Simulation summary

According to r2SCAN+rVV10 shifted to the HSE06 gap, C12H11CdN5O6 (P-1) has a refractive index at 589 nm (perpendicular to the bc plane) of 1.60, a refractive index at 589 nm (at 35° from c) of 1.78 and a refractive index at 589 nm (at 46° from b) of 1.88.